compound & system & functional & remark & result \\
\hline
Si(111)(2×2) + 5.2 Br/nm², adsorbed on the bare adatom–rest-atom surface & reaction Br(g) → Br(surface), surface unit cell of 1.53 nm² & rev-vdW-DF2//r2SCAN+rVV10 & r2SCAN+rVV10 missed its lab check on metals; a rebuilt layer, which a real surface needn't reach & mean reaction energy (from zero up to this coverage) -3.43 eV \\
initially bare Ir(111), after adsorbing 5.2 O per nm² & reaction O(g) → O(surface), 0.76 nm² cell & RPBE//r2SCAN+rVV10 & r2SCAN+rVV10 missed its lab check & mean reaction energy (from zero up to this coverage) -4.23 eV \\
initially unpassivated palladium (111) surface with oxygen adsorbed to an areal density of 22.9 atoms/nm² & reaction O(g) → O(surface), surface unit cell of 0.79 nm² & r2SCAN+rVV10 & this method missed its lab check; a rebuilt layer, which a real surface needn't reach; its electronic state is in doubt; r2SCAN+rVV10's magnetism here may be an artefact & mean reaction energy (from zero up to this coverage) -3.67 eV \\
dimerized Ge(100)-(2×1) surface with one Cl per dimer atom, after 1.6 O/nm² are adsorbed & reaction 1/2 O2(g) → O(surface), surface unit cell of 1.28 nm² & HSE06//r2SCAN+rVV10 & r2SCAN+rVV10 missed its lab check on metals; a rebuilt layer, which a real surface needn't reach & mean reaction energy (from zero up to this coverage) -2.32 eV; mean reaction energy (from 0.8 per nm² up to this coverage) -2.31 eV \\
initially bare tetragonal SrTiO3(001), SrO-ended, after replacing 0.8 O per nm² by S & reaction O(surface) + H2S(g) → S(surface) + H2O(g), 1.21 nm² cell & RPBE//r2SCAN+rVV10 & not checked against measurements & mean reaction energy (from zero up to this coverage) -1.29 eV \\
4H-SiC(11-20), originally bare, with an adsorbed HCl density of 11.2 nm⁻² & reaction HCl(g) → HCl(surface, split or whole), surface unit cell of 1.07 nm² & rev-vdW-DF2//r2SCAN+rVV10 & r2SCAN+rVV10 missed its lab check on metals; a rebuilt layer, which a real surface needn't reach & mean reaction energy (from zero up to this coverage) -2.33 eV; mean reaction energy (from 7.5 per nm² up to this coverage) -0.46 eV \\
initially unpassivated silver (100) surface with oxygen adsorbed to an areal density of 3.0 atoms/nm² & reaction H2O(g) → O(surface) + H2(g), surface unit cell of 1.33 nm² & r2SCAN+rVV10 & this method missed its lab check & mean reaction energy (from zero up to this coverage) 1.45 eV \\
diamond(111), with one H on each top C atom, after adsorbing 1.1 HCl per nm² & reaction HCl(g) → HCl(surface, split or whole), surface unit cell of 0.88 nm² & HSE06//r2SCAN+rVV10 & r2SCAN+rVV10 missed its lab check on metals; a rebuilt layer, which a real surface needn't reach & mean reaction energy (from zero up to this coverage) 3.17 eV \\